First-principles data

Compound	Case	Theory	Remark	net energy change of the relaxed slab plus any departed species at rest, relative to the pristine slab and the free projectile [eV]
low-quartz SiO₂(0001) with 2.8 HF per nm² in addition to 9.7 geminal silanols per nm²	one impact of a neutral 25 eV Ar atom, incident along the normal, on a line that passes 1.49 Å from H 2.4 Å above the top and 1.65 Å from O 1.6 Å above the top, slab at 0 K	RPBE on r²SCAN geometries	not checked against measurements; a longer run might end differently; one trajectory, not a mean	0.80
fluorinated m-HfO₂(1̄11) holding 18.3 F/nm², after 4.6/nm² exchanges of O for 2 F	one impact of a neutral 25 eV Ar atom, incident along the normal, aimed at a point 0.1 Å from the highest Hf atom, on a line that passes 1.35 Å from F 1.2 Å above the top and 1.67 Å from F 1.0 Å above the top, slab at 0 K	r²SCAN	not checked against measurements; one trajectory, not a mean	1.65